Simulation summary

r2SCAN+rVV10 run on bare hexagonal La2O3(0001), etch step CH2F2(g) → CH2F (on 1 La and 1 O) + F (on 3 La), with the surface's La-O formed (CH2F2 breaking its C-F bond), 1.20 nm² cell (remark: charges from the smooth valence density) finished: total Bader charge of the gas-derived atoms at the transition state = -0.23 e, Σq_Bader (gas-derived atoms, products adsorbed) = -0.30 e
DFT (PBEsol) run on Mg-doped antipolar orthorhombic Pbca HfO2 with 3.12% Mg on the cation sites and 1.56% charge-compensating O vacancies on the O sites, clamped to the polar phase's (001) plane at +2% biaxial strain, in its own lowest orientation, one quasi-random Hf31MgO63 cell (remark: not checked against measurements) finished: ΔE vs. polar Pca21 film = -23.8 meV per formula unit
r2SCAN meta-GGA run on a-Ga-Zn-O (cation ratio Ga:Zn = 2:1), O atom (bonded to 2 Ga and 1 Zn; 3.11 Å from the defect) at interstitial H (charge -1; as a hydroxyl; nearest metals Ga at 2.4 Å, Ga at 2.5 Å, Ga at 2.6 Å, Ga at 2.8 Å and Zn at 3.0 Å) (remark: such values missed their lab check; a learned potential made the glass; metals trap two of the electrons; includes a lasting rearrangement of the glass) finished: oxygen-17 quadrupolar coupling C_Q = 5.21 MHz, η (EFG) = 0.76
RPBE run on isolated Au(ads) at step B (triangular microfacet) of Ru(0001) (remark: the same calculation in r2SCAN+rVV10 missed its lab check on barriers) finished: diffusion barrier for hops on the terrace above the step = 0.098 eV, diffusion barrier for hopping along the lower step edge = 0.384 eV, step-descent barrier by hopping, from the upper step edge = 0.307 eV, step-edge (Ehrlich–Schwoebel) barrier for interlayer hopping, descent saddle minus terrace saddle = 0.213 eV
r2SCAN meta-GGA run on α-quartz GeO2, complex formed by a hafnium dopant on a germanium site and hydrogen in an interstitial position (Hf_Ge–H_i), charge +1 (remark: such values missed their lab check) finished: O 1s XPS binding energy shift from the pristine host (initial-state approximation, one atom 3.9 Å away from the defect center) = 0.56 eV, Ge 2p XPS binding energy shift from the pristine host (initial-state approximation, one atom 4.3 Å away from the defect center) = 0.75 eV
detailed balance with unit sticking on r2SCAN+rVV10//rev-vdW-DF2 run on surface-bound CH3CH2CH3 on aluminum-terminated NiAl(100) (remark: the same calculation in rev-vdW-DF2 missed its lab check on binding energies) finished: log10(k_des/s⁻¹) at 200 °C = 12.3, log10(k_des/s⁻¹) at 300 °C = 12.6, log10(k_des/s⁻¹) at 400 °C = 12.9
DD-RSH-CAM run on GaAlSb2 (space group P-4m2), rhodium dopant on a gallium site (Rh_Ga), an ordered alloy (remark: spin-orbit coupling matters here, and is left out; less sure for a partly filled d or f shell; a charge may not be stable) finished: double acceptor level (−/2−) above E_v = 1.04 eV, double acceptor level (−/2−) below E_c = 0.12 eV
HSE06 ΔSCF run on pseudomorphic Al0.25Ga0.75N on GaN(0001), N atom (bonded to 4 Ga at 1.94 to 1.96 Å; 3.2 Å from the defect's centre; 6.1 Å into the GaN from the interface at the N face (000-1) of GaN) at an N vacancy (charge 0; spin moment 1 μB; 6.2 Å into the GaN from the interface at the N face (000-1) of GaN) in a stack (remark: atoms' shifts narrowly missed their lab check; one small model of the interface; the alloy is an ordered stand-in; the mean of any spin-split line) finished: E_B(N 1s, with defect) − E_B(N 1s, same atom without defect) = -0.14 eV
harmonic transition-state theory on RPBE//rev-vdW-DF2 run on reaction ZrF3* → ZrF2* + F* on Si-terminated ZrSi2(021) (axes c < a < b) finished: log10 k_fwd (s⁻¹) at 200 °C = 3.6, log10 k_fwd (s⁻¹) at 300 °C = 5.3, log10 k_fwd (s⁻¹) at 400 °C = 6.4, log10 of the site-normalized backward rate constant in s⁻¹ at unit coverages, 300 °C = 7.3
r2SCAN on HSE06 geometries run on monoclinic HfO2, complex formed by a magnesium dopant on a hafnium site and lithium in an interstitial position (Mg_Hf–Li_i), charge 0, spin 1/2, about C1 symmetry, nucleus: Hf with 7 O at 2.08 to 2.25 Å, 2.25 Å from the atom with the most spin (remark: this charge is never the stable one) finished: ∫(ρ↑ − ρ↓) dV over the atom's Voronoi cell = -0.011 electrons
HSE06 ΔSCF on r2SCAN+rVV10 geometries run on clean Si0.5Ge0.5(100)-p(2×2) with buckled dimers, Mo atom (bonded to 2 O and 2 Cl, and to Ge of the surface) of intact adsorbed MoO2Cl2, coverage 0.82 per nm² (remark: not checked against measurements; one random arrangement of the alloy; at best metastable, as a reacted form is lower; less sure, as electrons probably drifted into a level that the hole pulls down; less sure for a transition metal in a compound) finished: binding-energy shift ΔE_B of the Mo 3d5/2 level from that of Mo bound to 2 O and 2 Cl in gaseous MoO2Cl2 = -4.29 eV
RPBE//r2SCAN+rVV10 run on initially clean Ag(100) after adsorption of 6.0 F atoms per nm², reaction 1/2 F2(g) → F(surface), 1.33 nm² cell (remark: r2SCAN+rVV10 missed its lab check) finished: mean ΔE_rxn from zero up to this coverage = -2.28 eV, interval-averaged reaction energy (coverage from 3.0/nm² to the current coverage) = -2.22 eV
RPBE ΔSCF on r2SCAN+rVV10 geometries run on half-monolayer (2×1) phase of O in triply coordinated sites on W(110), N atom (in C6H18N3Ti; bonded to 2 C and Ti, and to W of the surface) of the adsorbed product of the step Ti(NMe2)4 → Ti(NMe2)3* + NMe2*, coverage 0.88 per nm² (remark: not checked against measurements; the product may have lower forms) finished: N 1s binding energy shift with respect to N bound to 2 C and one Ti in gas-phase TDMAT (work function of the adsorbate-free surface added) = 0.42 eV
HSE06-D3(BJ)//r2SCAN+rVV10 run on α-AlF3(11-20), reaction Al* + F* + HI(g) → AlI* + HF(g) at a top Al atom (originally bonded to 5 F), 1.39 nm² cell (remark: not checked against measurements) finished: energy change on ligand uptake = 0.18 eV
r2SCAN meta-GGA run on an extra Y atom in hydrogenated amorphous carbon (a-C:H) with 36% H, charge +1, mean over cells (remark: the glass is a bond-switching model; an electronic state is unsure) finished: Bader net charge q_B of Y at the top of the migration barrier = 1.87 e, M_tot (migration transition state) = 0.0 Bohr magnetons, closest-atom distance from Y in the transition-state configuration for migration = 1.92 Å, host strain energy at the saddle point of the hop = 2.69 eV
r2SCAN+rVV10 run on magnesium and titanium co-doped AlN, hexagonal BN-like polymorph with planarity enforced, 16.7% and 16.7% of cation sites respectively, clamped to the wurtzite phase's (0001) plane at +1% biaxial strain, one quasi-random Al32Mg8Ti8N48 cell finished: average effective coordination number of N = 3.9, mean interatomic distance from N to its bonded neighbors = 1.895 Å